DFT results

r²SCAN+U+rVV10 run on CoFeBr6 (C2/m) finished: cell volume per atom = 27.9 A^3/atom